DFT results

According to r2SCAN+rVV10, CdGeI4 (space group C2/m, #12) has a layer electron affinity of 3.77 eV, a layer thickness between outermost nuclei of 3.50 Å, a layer strain when freed of 0.0 %, a layer spacing in the crystal of 6.91 Å and a shortest contact between layers of 4.20 Å.
At the r2SCAN+rVV10 level, boron nitride (space group Fmm2, #42) shows a layer electron affinity of 0.85 eV, a layer thickness between outermost nuclei of 0 Å, a layer spacing in the crystal of 3.29 Å and a shortest contact between layers of 3.37 Å.
At the r2SCAN+U+rVV10 level, LiVI4 (space group P-1, #2) shows a layer electron affinity of 5.51 eV, a layer net moment of 2 μB per formula unit, a layer thickness between outermost nuclei of 3.23 Å, a layer spacing in the crystal of 6.68 Å and a shortest contact between layers of 4.09 Å.
At the r2SCAN+rVV10 level, InSbS4 (space group P2/m, #10) shows a layer electron affinity of 5.89 eV, a layer thickness between outermost nuclei of 2.99 Å, a layer strain when freed of 0.0 %, a layer spacing in the crystal of 5.91 Å and a shortest contact between layers of 3.57 Å.
According to r2SCAN+rVV10, ScInS3 (space group P2_1/m, #11) has a layer electron affinity of 4.61 eV, a layer thickness between outermost nuclei of 7.26 Å, a layer spacing in the crystal of 9.79 Å and a shortest contact between layers of 3.23 Å.
At the r2SCAN+U+rVV10 level, ScVCl6 (space group C2/c) shows a layer electron affinity of 5.89 eV, a layer net moment of 2 μB per formula unit, a layer thickness between outermost nuclei of 2.82 Å, a layer spacing in the crystal of 5.86 Å and a shortest contact between layers of 3.64 Å.
At the r2SCAN+rVV10 level, Ag2PdBr8 (space group C2/m) shows a layer electron affinity of 6.09 eV, a layer thickness between outermost nuclei of 3.54 Å, a layer spacing in the crystal of 5.01 Å and a shortest contact between layers of 3.68 Å.
According to r2SCAN+rVV10, Cu2OsCl6 (space group R-3, #148) has a layer electron affinity of 5.63 eV, a layer thickness between outermost nuclei of 2.78 Å, a layer spacing in the crystal of 5.69 Å and a shortest contact between layers of 3.52 Å.
At the r2SCAN+rVV10 level, PuO2(SeO3) (space group P2_1/m, #11) shows a layer electron affinity of 5.73 eV, a layer net moment of 2 μB per formula unit, a layer thickness between outermost nuclei of 3.21 Å, a layer spacing in the crystal of 5.27 Å and a shortest contact between layers of 2.85 Å.
At the r2SCAN+rVV10 level, Na2HfI6 (space group R-3, #148) shows a layer electron affinity of 4.02 eV, a layer thickness between outermost nuclei of 3.39 Å, a layer strain when freed of 0.2 %, a layer spacing in the crystal of 6.75 Å and a shortest contact between layers of 4.18 Å.
According to r2SCAN+rVV10, mercuric subsulfate (space group P3_121, #152) has a layer electron affinity of 5.21 eV, a layer thickness between outermost nuclei of 1.85 Å, a layer spacing in the crystal of 3.34 Å and a shortest contact between layers of 2.60 Å.
According to r2SCAN+rVV10, PtTiS4 (space group P2/m, #10) has a layer electron affinity of 5.46 eV, a layer thickness between outermost nuclei of 2.82 Å, a layer spacing in the crystal of 5.70 Å and a shortest contact between layers of 3.52 Å.
At the r2SCAN+rVV10 level, CaSb2F12 (space group C2, #5) shows a layer electron affinity of 5.26 eV, a layer thickness between outermost nuclei of 7.07 Å, a layer spacing in the crystal of 9.43 Å and a shortest contact between layers of 2.81 Å.
At the r2SCAN+rVV10 level, Np3O8F2 (space group P-1, #2) shows a layer electron affinity of 6.43 eV, a layer net moment of 1 μB per formula unit, a layer thickness between outermost nuclei of 5.99 Å, a layer spacing in the crystal of 5.77 Å and a shortest contact between layers of 2.83 Å.
At the r2SCAN+rVV10 level, PtCr2O8 (space group C2/m, #12) shows a layer electron affinity of 6.99 eV, a layer thickness between outermost nuclei of 5.79 Å, a layer spacing in the crystal of 5.97 Å and a shortest contact between layers of 2.79 Å.
At the r2SCAN+rVV10 level, TlPaI6 (space group C2/m, #12) shows a layer electron affinity of 4.96 eV, a layer thickness between outermost nuclei of 4.20 Å, a layer spacing in the crystal of 6.18 Å and a shortest contact between layers of 4.12 Å.
According to r2SCAN+rVV10, CdI2 (space group R-3m) has a layer electron affinity of 3.72 eV, a layer thickness between outermost nuclei of 3.44 Å, a layer strain when freed of 0.0 %, a layer spacing in the crystal of 6.89 Å and a shortest contact between layers of 4.24 Å.
At the r2SCAN+rVV10 level, boron monosulfide (space group P-3m1, #164) shows a layer electron affinity of 2.88 eV, a layer thickness between outermost nuclei of 3.37 Å, a layer strain when freed of 0.0 %, a layer spacing in the crystal of 6.91 Å and a shortest contact between layers of 3.95 Å.
At the r2SCAN+rVV10 level, C5H6O6U (space group P2_1/c, #14) shows a layer electron affinity of 4.72 eV, a layer thickness between outermost nuclei of 4.01 Å, a layer spacing in the crystal of 4.45 Å and a shortest contact between layers of 2.28 Å.
According to r2SCAN+rVV10, TlAuBr6 (space group P-1, #2) has a layer electron affinity of 5.67 eV, a layer thickness between outermost nuclei of 4.48 Å, a layer spacing in the crystal of 5.93 Å and a shortest contact between layers of 3.25 Å.
According to r2SCAN+rVV10, HTeO3 (space group Pna2_1, #33) has a layer electron affinity of 4.54 eV, a layer thickness between outermost nuclei of 5.52 Å, a layer spacing in the crystal of 6.01 Å and a shortest contact between layers of 1.80 Å.
At the r2SCAN+rVV10 level, ZrTeS4 (space group P2/m) shows a layer electron affinity of 4.77 eV, a layer thickness between outermost nuclei of 2.95 Å, a layer strain when freed of 0.0 %, a layer spacing in the crystal of 5.85 Å and a shortest contact between layers of 3.64 Å.
At the r2SCAN+rVV10 level, Sb3AsTe6 (space group P21/m) shows a layer electron affinity of 4.26 eV, a layer thickness between outermost nuclei of 11.29 Å, a layer spacing in the crystal of 12.17 Å and a shortest contact between layers of 3.44 Å.
At the r2SCAN+rVV10 level, bismuth disulfide (space group C2/m, #12) shows a layer electron affinity of 4.11 eV, a layer thickness between outermost nuclei of 3.09 Å, a layer spacing in the crystal of 5.26 Å and a shortest contact between layers of 3.25 Å.